Computed values

r2SCAN+rVV10 gives a gain peak (mostly the antisymmetric C-H stretch of CH3 bonded to N; the lower in wavenumber of 2 such) in the infrared difference spectrum (after less before, reacting groups only, field normal to the surface, 20 cm-1 line width) of the step HfCp(NMe2)3 → Hf(C5H5)(NMe2)2* + NMe2* on pristine Si(100) in the p(2×2) asymmetric-dimer structure (1.2 nm² per periodic cell) (remark: the product may have lower forms) a harmonic frequency ω of 3038 1/cm.

RPBE//r2SCAN+rVV10 gives the reaction O-SnI3* + H2O → O-SnI2(OH)* + HI (co-reactant's ligand exchange; following O-H* + SnI4 → O-SnI3* + HI; the grafted Sn is bonded to one O of the surface) on α-cristobalite SiO2(101) with 4.9 single silanols per nm² (1.63 nm² cell) (remark: not checked against measurements) an energy change on reactant adsorption (adsorbed minus separated) of -0.19 eV, a ΔE$_{rxn}$ (separated reactants → separated products) of 0.63 eV, a ΔE$_{rxn}$ from separated reactants to products still adsorbed on the surface of 0.65 eV and an energy cost of releasing the product molecule from the surface into the gas phase of -0.02 eV.

r2SCAN on HSE06 geometries gives a S$_{\mathrm{O}}$-S$_{\mathrm{O}}$ pair in monoclinic hafnium oxide [No. 14] (charge +1, spin 1/2, on the O site with 3 Hf at a mean 2.08 Å and the O site with 3 Hf at a mean 2.08 Å, about C1 symmetry, nucleus: O with 4 Hf at 2.08 to 2.27 Å, 6.97 Å from the atom with the most spin) (remark: this charge is never the stable one; in a test radical the isotropic part was over 25% off the all-electron value) an isotropic hyperfine interaction with the oxygen-17 nucleus of -7.04 MHz and a ¹⁷O anisotropic HFCC A$_{aniso}$ (A∥ = A$_{iso}$ + 2A_aniso) of -1.72 MHz.

harmonic transition-state theory on r2SCAN+rVV10//rev-vdW-DF2 gives the reaction TaH(NH2)Cp2* → Ta(NH2)Cp2* + H* on N-terminated ε-TaN(10-11) (remark: the same calculation in rev-vdW-DF2 missed its lab check on barriers) a 300 °C reverse rate constant per site at unit coverages, log10(k/s⁻¹) of 1.7.